First-principles data

methylated amorphous SiO2 with 2.8 Si-CH3/nm² and 1.4 OH/nm² (model of SiOCH), reaction O-H* + AlMe2(OiPr) → O-AlMe(OiPr)* + CH4 (AlMe2(OiPr) = isopropoxodimethylaluminium), 1.45 nm² cell | r2SCAN+rVV10 (remark: one patch of a glass that a learned potential made; the slab may have a lower form) | length of the new Al-O bond in the product: 1.70 Å
Ru(0001), with a quarter layer of O in hcp hollows (2×2), N atom (in H4NSi3; bonded to 3 Si, and to 2 Ru of the surface) of reacted trisilylamine (split into H4NSi3 (on O and Ru) and 5 × H (on Ru)), coverage 0.99 per nm² | r2SCAN ΔSCF on r2SCAN+rVV10 geometries (remark: not checked against measurements; other products may be lower) | nitrogen 1s core-electron binding energy shift (ΔCEBE) from N bonded to 3 Si in gaseous SiH3(NSi2H6), after addition of the work function of the surface without adsorbate: -1.36 eV | N 1s BE shift due to initial-state effects, relative to N with bonds to 3 Si in SiH3(NSi2H6) vapor, with the adsorbate-free surface's WF added: 2.07 eV | screening contribution to the N 1s binding energy shift with respect to N bound to 3 Si in gaseous SiH3(NSi2H6), with the work function of the adsorbate-free surface added: -3.43 eV
Au (space group Fm-3m), Cr on Au's site | PBEsol + defect scattering theory (remark: the functionals differ widely) | Δρ_0/c in the dilute limit: 2.70 μΩ cm per at.%
Ar + Ar system (two neutral atoms in free space), lowest electronic state found, relative to the separate atoms | scalar-relativistic LDA (remark: the same calculation in r2SCAN missed its lab check on noble gases' repulsion below 80 eV) | interaction potential at an internuclear distance of 1.6 Å: 14.21 eV | interaction potential at an internuclear distance of 1.8 Å: 7.557 eV | interaction potential at an internuclear distance of 2 Å: 3.822 eV | interaction potential at an internuclear distance of 2.2 Å: 1.831 eV | interaction potential at an internuclear distance of 2.4 Å: 0.820 eV | interaction potential at an internuclear distance of 2.6 Å: 0.329 eV
zinc-blende SiGe (space group F-43m), Rh on Si's site, an ordered alloy, net spin 1 μB at charge 0 and 0 μB at charge -1 | DD-r2SCAN (remark: the same atoms are lower as another defect) | trap level E_t − E_v (0/−1): 0.81 eV | trap depth E_c − E_t (0/−1): 0.29 eV
amorphous InGaZnO_x (In/Ga/Zn molar ratio 1/1/4), In atom (bonded to 5 O and 1 H; to 5 O without the defect; 1.91 Å from the defect) at interstitial H (charge -1; as H on metal; nearest metals Zn at 1.7 Å, In at 1.9 Å, Zn at 2.5 Å, In at 2.9 Å and Zn at 3.2 Å) | r2SCAN (remark: not checked against measurements; a learned potential made the glass; usually not the lowest form at this charge; without the cell's charged background, about 0.2 eV higher per unit of positive charge; with the core hole its sign may differ) | initial-state chemical shift of the In 1s binding energy from its mean in the defect-free film: -0.24 eV | initial-state In 1s core-level binding energy shift relative to the same atom in the defect-free structure: -0.15 eV
O2 adsorbed on Al/Sc-terminated Al3Sc(111) | rev-vdW-DF2 (remark: this method missed its lab check on binding energies; some starts fell apart, so it may be short-lived) | harmonic-oscillator adsorption free energy at 10 Pa, 200 °C: -2.51 eV | harmonic-oscillator adsorption free energy at 10 Pa, 300 °C: -2.27 eV | harmonic-oscillator adsorption free energy at 10 Pa, 400 °C: -2.03 eV
β-Si3N4, oxygen on the nitrogen site complexed with phosphorus on the silicon site (O_{N}–P_{Si}), charge +1, spin 1/2, on the N site with 3 Si at a mean 1.73 Å, about Cs symmetry, nucleus: N with 1 P at 1.65 Å and 2 Si at 1.78 Å, 1.65 Å from the atom with the most spin | r2SCAN on HSE06 geometries (remark: this charge is never the stable one; in a test radical the isotropic part was over 25% off the all-electron value) | ¹⁴N isotropic hyperfine coupling constant: 10.9 MHz | axial part b of the ¹⁴N hyperfine interaction (A∥ = a_iso + 2b): 7.98 MHz
CoSi2 (space group #225), freestanding 1.13-nm-thick (110)-oriented thin film, 6 atomic layers | PBEsol on rescaled r2SCAN geometries (remark: this method missed its lab check on elements' work functions) | WF: 4.94 eV
H absorbed interstitially just under the (110) surface of Rh, 1.6 H atoms/nm², most stable site up to 2.15 Å deep | RPBE on rescaled rev-vdW-DF2 geometries (remark: the same calculation in rev-vdW-DF2 missed its lab check on pure metals) | energy change per hydrogen atom absorbed from H2 gas (negative if energy is released): 0.36 eV | energy relative to the H adatom: 0.63 eV
reaction step from MoO2I2* and BH2* to MoO2I* and BH2I* on the Mo(321) facet | optB88-vdW//rev-vdW-DF2 (remark: the same calculation in rev-vdW-DF2 missed its lab check; only an estimate, as no saddle converged) | transition-state energy relative to the separately adsorbed reactants: 1.44 eV
Ta3N5 (space group #63), tungsten on the tantalum site (W_{Ta}), on the 8f site with 6 N neighbours at a mean 2.09 Å | HSE06 | nearest-neighbour W–N distance, charge state +1: 1.82 Å | tungsten displacement from the lattice site in the +1 charge state: 0.08 Å | nearest-neighbour W–N distance, charge state 0: 1.84 Å | tungsten displacement from the lattice site in the 0 charge state: 0.06 Å